Compound & Symmetry & Theory & Result \\
\hline
monoclinic LiSbP2Se6 & P2_1 & DFT-r2SCAN & cell volume per atom 26 Å³ per atom \\
EuCl9 & R-3 & r2SCAN+rVV10 & enthalpy of formation -0.9 eV per atom \\